DFT-PBEsol gives Ag1 Cu1 Ge1 S2 Te1 in #8 (+3% biaxial strain in the (010) plane, other dimensions held) a mean in-plane stress (negative in compression) of 3.963 GPa.
DFT-PBEsol gives Ag1 Cs4 Cu3 in #25 (+2% biaxial strain in the (001) plane) a mean in-plane stress (negative in compression) of 0.397 GPa.
SOGGA predicts that Ba2 Bi3 P1 Zn4 in #21 (-1.5% biaxial strain in the (001) plane) has a mean in-plane stress (negative in compression) of -1.857 GPa.
DFT-PBEsol gives ordered PbSe₀.₅Te₀.₅ in #129 (+2.4% biaxial strain in the (001) plane) a mean in-plane stress (negative in compression) of 2.825 GPa.
HSE03 predicts that Sn5S2Se2Te in R3m (+2.4% biaxial strain in the (10-10) plane, other dimensions held) has a mean in-plane stress (negative in compression) of 1.657 GPa.
DFT-HSE06 gives rhombohedral barium bismuthate (+0.75% biaxial strain in the (11-20) plane) a mean in-plane stress (negative in compression) of 0.726 GPa.
DFT-r2SCAN predicts that Be1 Hg3 S4 in #121 (+1% biaxial strain in the (001) plane, other dimensions held) has a mean in-plane stress (negative in compression) of 1.381 GPa.
DFT-PBEsol predicts that Mo1 O6 Zn3 in #146 (+2% biaxial strain in the (0001) plane) (remark: doubtful: two programs disagree under PBEsol) has a mean in-plane stress (negative in compression) of 1.002 GPa.
rigid-ion Morse (force field) gives ordered Si₀.₅Ge₀.₅O₂ in #9 (+1.6% biaxial strain in the (001) plane, other dimensions held) (remark: doubtful) a mean in-plane stress (negative in compression) of 4.317 GPa.
DFT-r2SCAN predicts that Ag2 As1 S3 in #44 (-3% biaxial strain in the (100) plane) has a mean in-plane stress (negative in compression) of -2.475 GPa.
DFT-r2SCAN predicts that triclinic CaGe₂O₅ (+2% biaxial strain in the (100) plane) has a mean in-plane stress (negative in compression) of 5.806 GPa.
DFT-PBEsol predicts that Zn2OS in I-42d (-3.6% biaxial strain in the (100) plane, other dimensions held) has a mean in-plane stress (negative in compression) of -9.738 GPa.
MS0 gives Au1 In1 Te2 in #1 (-1.6% biaxial strain in the (001) plane) a mean in-plane stress (negative in compression) of -0.478 GPa.
DFT-r2SCAN gives C3 Si4 Sn3 in #160 (+3% biaxial strain in the (0001) plane) a mean in-plane stress (negative in compression) of 5.287 GPa.
SOGGA11 predicts that bismuth oxysulfide in #164 (+2% biaxial strain in the (0001) plane) has a mean in-plane stress (negative in compression) of 2.421 GPa.
SCAN+rVV10 gives S5 Se1 Sn2 Zr1 in #156 (+1.6% biaxial strain in the (0001) plane) a mean in-plane stress (negative in compression) of 2.388 GPa.
DFT-r2SCAN predicts that Zn3MoN4 in Pmn21 (-3% biaxial strain in the (001) plane, other dimensions held) has a mean in-plane stress (negative in compression) of -12.68 GPa.
DFT-r2SCAN gives F6 Fe1 V1 in #148 (-1% biaxial strain in the (0001) plane) (remark: doubtful) a mean in-plane stress (negative in compression) of -0.332 GPa.
DFT-PBEsol predicts that Ir1 Sn1 Te1 in #14 (-4.5% biaxial strain in the (001) plane) has a mean in-plane stress (negative in compression) of -13.36 GPa.
DFT-r2SCAN gives tungsten triselenide in #221 (+0.8% biaxial strain in the (001) plane) a mean in-plane stress (negative in compression) of 1.249 GPa.
r2SCAN+rVV10 predicts that lead(II) oxide in #62 (-3% biaxial strain in the (100) plane) (remark: doubtful) has a mean in-plane stress (negative in compression) of -2.654 GPa.
r2SCAN+rVV10 gives WO3 in P-421m (-1.5% biaxial strain in the (100) plane) a mean in-plane stress (negative in compression) of -0.552 GPa.
DFT-r2SCAN predicts that Ni1 Pd1 Pt8 in #83 (+1.6% biaxial strain in the (001) plane, other dimensions held) has a mean in-plane stress (negative in compression) of 7.660 GPa.
Vashishta (force field) predicts that silica in #14 (-0.8% biaxial strain in the (001) plane) has a mean in-plane stress (negative in compression) of -0.551 GPa.